formula	symmetry	system	theory	result
Sn3PS4Cl3	R3	119Sn Mössbauer spectrum	r2SCAN+rVV10	Sn isomer shift relative to CaSnO3 or SnO2 3.64 mm/s; Sn quadrupole splitting 1.21 mm/s; principal component of the electric field gradient at the tin site -14.0 ×10²¹ V/m²; asymmetry parameter of the electric field gradient at Sn 0.52
SnPdPr	P-62m	Mössbauer signal from 119Sn nuclei	DFT-r2SCAN	Sn isomer shift relative to CaSnO3 or SnO2 1.79 mm/s; Sn quadrupole splitting -0.82 mm/s; principal component of the electric field gradient at the tin site 9.79 ×10²¹ V/m²; asymmetry parameter of the electric field gradient at Sn 0.24
Ti2MoSn	P4/mmm	119Sn Mössbauer spectrum	DFT-r2SCAN	Sn isomer shift relative to CaSnO3 or SnO2 1.49 mm/s; Sn quadrupole splitting -0.32 mm/s; principal component of the electric field gradient at the tin site 3.85 ×10²¹ V/m²; asymmetry parameter of the electric field gradient at Sn 0.00
SnAuPr	P63mc	Mössbauer signal from 119Sn nuclei	DFT-r2SCAN	Sn isomer shift relative to CaSnO3 or SnO2 1.82 mm/s; Sn quadrupole splitting -0.60 mm/s; principal component of the electric field gradient at the tin site 7.24 ×10²¹ V/m²; asymmetry parameter of the electric field gradient at Sn 0.00
Sn2Co3CuS8	Imm2	Mössbauer signal from 119Sn nuclei	DFT-r2SCAN	Sn isomer shift relative to CaSnO3 or SnO2 1.40 mm/s; Sn quadrupole splitting 0.33 mm/s; principal component of the electric field gradient at the tin site -3.86 ×10²¹ V/m²; asymmetry parameter of the electric field gradient at Sn 0.47
BaSr2SnSe4	Imma	119Sn Mössbauer spectrum	r2SCAN+rVV10	Sn isomer shift relative to CaSnO3 or SnO2 3.98 mm/s; Sn quadrupole splitting 0.04 mm/s; principal component of the electric field gradient at the tin site -0.44 ×10²¹ V/m²; asymmetry parameter of the electric field gradient at Sn 0.57
SnEu2S4	Pbam	Mössbauer signal from 119Sn nuclei	r2SCAN+rVV10	Sn isomer shift relative to CaSnO3 or SnO2 1.91 mm/s; Sn quadrupole splitting 0.88 mm/s; principal component of the electric field gradient at the tin site -10.4 ×10²¹ V/m²; asymmetry parameter of the electric field gradient at Sn 0.31
Sr2SnSi2	Cmmm	119Sn Mössbauer spectrum	DFT-r2SCAN	Sn isomer shift relative to CaSnO3 or SnO2 2.40 mm/s; Sn quadrupole splitting 2.13 mm/s; principal component of the electric field gradient at the tin site -23.6 ×10²¹ V/m²; asymmetry parameter of the electric field gradient at Sn 0.73
SnIn3Au2	R3m	Mössbauer signal from 119Sn nuclei	DFT-r2SCAN	Sn isomer shift relative to CaSnO3 or SnO2 2.39 mm/s; Sn quadrupole splitting -0.06 mm/s; principal component of the electric field gradient at the tin site 0.70 ×10²¹ V/m²; asymmetry parameter of the electric field gradient at Sn 0.00
Ni2PdSn	Fm-3m	119Sn Mössbauer spectrum	DFT-r2SCAN	Sn isomer shift relative to CaSnO3 or SnO2 1.37 mm/s; Sn quadrupole splitting 0.00 mm/s
CaAlSn	P63/mmc	119Sn Mössbauer spectrum	DFT-r2SCAN	Sn isomer shift relative to CaSnO3 or SnO2 1.80 mm/s; Sn quadrupole splitting 0.53 mm/s; principal component of the electric field gradient at the tin site -6.39 ×10²¹ V/m²; asymmetry parameter of the electric field gradient at Sn 0.00
SnBi2SrO6	R3	Mössbauer signal from 119Sn nuclei	DFT-r2SCAN	Sn isomer shift relative to CaSnO3 or SnO2 0.26 mm/s; Sn quadrupole splitting -0.26 mm/s; principal component of the electric field gradient at the tin site 3.18 ×10²¹ V/m²; asymmetry parameter of the electric field gradient at Sn 0.00
SnAl2Ga3La3O14	P321	Mössbauer signal from 119Sn nuclei	DFT-r2SCAN	Sn isomer shift relative to CaSnO3 or SnO2 0.10 mm/s; Sn quadrupole splitting 0.32 mm/s; principal component of the electric field gradient at the tin site -3.83 ×10²¹ V/m²; asymmetry parameter of the electric field gradient at Sn 0.00
K2PbSnCl6	R3	119Sn Mössbauer spectrum	r2SCAN+rVV10	Sn isomer shift relative to CaSnO3 or SnO2 4.11 mm/s; Sn quadrupole splitting 0.39 mm/s; principal component of the electric field gradient at the tin site -4.75 ×10²¹ V/m²; asymmetry parameter of the electric field gradient at Sn 0.00
SnAuCu2Se4	I-42m	Mössbauer signal from 119Sn nuclei	DFT-r2SCAN	Sn isomer shift relative to CaSnO3 or SnO2 1.97 mm/s; Sn quadrupole splitting 0.21 mm/s; principal component of the electric field gradient at the tin site -2.57 ×10²¹ V/m²; asymmetry parameter of the electric field gradient at Sn 0.00
Sn2InCa3	P4/mmm	Mössbauer signal from 119Sn nuclei	DFT-r2SCAN	Sn isomer shift relative to CaSnO3 or SnO2 2.29 mm/s; Sn quadrupole splitting 0.54 mm/s; principal component of the electric field gradient at the tin site -6.55 ×10²¹ V/m²; asymmetry parameter of the electric field gradient at Sn 0.00